yttrium scandium antimonide (YScSb4) (space group #38) (-2.4% biaxial strain in the (100) plane) was studied in DFT (PBE), where its density of electronic states g(E) within roughly 0.2 eV on either side of the Fermi level equals 0.581 states/eV per atom. YScAlN3 (space group P2/c) was studied in PET-MAD-S 1.6+D3(BJ) (machine-learned potential), where its V/N equals 11.3 Å3/atom. SnSSe (space group #11) (-0.8% biaxial strain in the (100) plane) was studied in PBE+D3(BJ), where its total energy per atom referenced to zero strain equals 1.300 meV atom⁻¹ and its mean in-plane stress σ∥ (positive = tensile) equals -1.074 GPa. iron aluminum boride (Fe3AlB) (space group #221) was studied in DFT (PBE), where its density of electronic states g(E) within roughly 0.2 eV on either side of the Fermi level equals 0.712 states/eV per atom, its spin polarization around the Fermi energy equals -72.06 % and its largest atomic spin magnetic moment equals 1.471 μ_B. Within HSE06@PBE, a two-dimensional crystal of gallium nitride (GaN) is found to have a computed minimum direct band gap of 3.739 eV. Within DFT (PBE), cobalt nickel boride (CoNi2B3) (space group #63) is found to have a computed bandgap energy of 0.00 eV. gadolinium tungsten silicide (GdW4Si2) (space group #58) was studied in PBE+U, where its largest atomic spin magnetic moment equals 6.910 μ_B. ZrTa (space group R-3m) was studied in EAM (force field), where its minimum optical phonon frequency ω_min at the Γ point (imaginary modes negative) equals 62.12 cm-1. Within DFT-LDA, MgCdZn2O4 (space group Pm) (+1% uniaxial strain along [001]) is found to have an orientationally averaged effective hole mass (harmonic average) of 0.533 m_0, a total energy per atom referenced to zero strain of 0.385 meV atom⁻¹ and a uniaxial tensile stress (negative in compression) of 1.039 GPa. B6N5P (space group #8) (+2.4% biaxial strain in the (001) plane) was studied in PW91, where its computed minimum direct band gap equals 2.180 eV. Within PW91, ordered Zr0.5Ti0.5Si0.75Ge0.25 (space group #6) (+2.4% biaxial strain in the (100) plane, other dimensions held) is found to have a computed bandgap energy of 0.00 eV. Within CHGNet 0.3.0 (machine-learned potential), the Fe-Mo compound Fe2Mo (space group #194) is found to have a V/N of 12.1 Å3/atom.